Computed values

tetragonal ordered Ga$_{0.4}$Al$_{0.6}$As (space group I$\bar{4}$m2) (at 6 GPa) was studied in PBE, where its lattice constant a equals 3.960 Å, its lattice constant c equals 27.89 Å, its density equals 4.518 g/cm³, its mean distance to the nearest neighbour equals 2.420 Å and its mean distance from the As site to its 4 nearest neighbours equals 2.422 Å.
Within r²SCAN, Cu6SeS5 (space group Cm) (-0.8% biaxial strain in the (010) plane) is found to have a lattice constant a of 6.573 Å, a lattice constant b of 3.800 Å, a lattice constant c of 16.34 Å, a density of 5.049 g/cm³, a mean distance to the nearest neighbour of 2.211 Å and a shortest distance from Se to its first shell of neighbours of 2.238 Å.
Within PBEsol, orthorhombic Li$_{4}$TiO$_{4}$ (space group Cmcm) is found to have a lattice constant a of 7.891 Å, a lattice constant b of 7.376 Å, a lattice constant c of 6.109 Å, a density of 2.608 g/cm³, a mean distance to the nearest neighbour of 1.878 Å and a shortest distance from O to its first shell of neighbours of 1.824 Å.
cubic NaMn$_{3}$Ru$_{4}$O$_{12}$ (space group Im$\bar{3}$) was studied in PBE+U, where its lattice constant a equals 7.558 Å.